- NbW3S3Se5 in P3m1, #156: optB88-vdW DOS within ~0.4 eV of EF 0.257 states/eV per atom